Computed values

| compound | symmetry | theory | bulk modulus B [GPa] |
|---|---|---|---|
| Sr3SSe2 | Immm | DFT-r2SCAN | 47 |